Simulation summary

Calculations on calcium incorporated on the hafnium sublattice paired with zirconium incorporated on the hafnium sublattice in m-HfO$_2$ (charge state -2) with r2SCAN meta-GGA (remark: such values missed their lab check) yield an O 1s binding energy shift relative to defect-free bulk in the initial-state approximation (single atom 4.2 Å from the defect centre) of -0.65 eV.
With r²SCAN+rVV10, we obtain for the band of the Si-O stretch of O bonded to Hf and Si (mixed with the Hf-O stretch of O bonded to Hf and Si; one mode per cell) at the reacting site before the step O-Hf(OMe)3* + H2S → O-Hf(OMe)2(SH)* + MeOH (earlier: Hf(OMe)4 monomer binds at O-H and loses OMe as MeOH) on hydroxylated α-cristobalite SiO$_2$(101) (single silanols, 4.9 OH/nm²) (cell area 1.6 nm²) an average length of the bonds undergoing the stretching vibration of 1.603 angstrom, a Cartesian interatomic force constant along the bond of 27.4 eV/Å² and a contribution of the assigned motion to the band of 52 %.
Calculations on Mo((CH3)3CN)2Cl2 adsorbed on Mo(110) precovered with 14.3 Al per nm² (surface cell area 1.75 nm²) with RPBE//rev-vdW-DF2 (remark: the same calculation in rev-vdW-DF2 missed its lab check on clean surfaces; an adsorbed state may be short-lived; it may split as it lands; the clean surface was searched harder than the layer) yield a change in adsorption energy relative to the clean surface (positive = weaker binding) of 2.25 eV.
With optB88-vdW//rev-vdW-DF2, we obtain for the reaction SiH4* + F* → SiH3* + HF* on Ru(0001) precovered with 11.8 F per nm² (1.02 nm² cell) (remark: the same calculation in rev-vdW-DF2 missed its lab check on clean surfaces' barriers; the barrier may be too high, as the path starts above the reactants' lowest state; only an estimate, as no saddle converged) an activation barrier from reactants adsorbed at infinite separation of 1.50 eV.
Calculations on H loss from adsorbed AlH(CH$_3$)$_2$ to give Al(CH$_3$)$_2$* and H* on the Al/Ir termination of IrAl(110) after preadsorption of 7.8 CH$_3$/nm² (surface cell area 1.02 nm²) with rev-vdW-DF2 (remark: this method missed its lab check on clean surfaces' barriers; the surface itself rearranges; the layer rearranges into a higher form than its reference, and a lower one may exist; the clean surface was searched harder than the layer; it binds differently on the clean surface; the clean surface's value is doubtful) yield a transition-state energy relative to that on the clean surface, both referenced to the gas phase of 2.87 eV.
With RPBE, we obtain for V-doped Σ11 (113)[1$\bar{1}$0] symmetric tilt grain boundary in fcc Rh (0.84 nm² per solute atom) (remark: only its sign in r2SCAN was checked against measurements) a Rice-Wang embrittlement energy per solute atom, signed negative for embrittlers and positive for cohesion enhancers, solute at its lowest-energy site on either fracture surface of -0.08 eV.
Calculations on the oxygen interstitial paired with an aluminum-site vacancy in Al$_2$La (Fd$\bar{3}$m) with PBEsol + defect scattering theory (remark: not checked against measurements) yield a dilute-limit defect resistivity per at.% of 44.7 μΩ cm per at.%.